- S diffusion along the Σ3 (111)[1-10] symmetric tilt grain boundary in fcc Ir: r²SCAN (remark: this method missed its lab check) E(substitutional S) − E(most stable S state there) 0.00 eV, excess energy of the S_Ir–V_Ir defect complex over the most favorable S state there 0.32 eV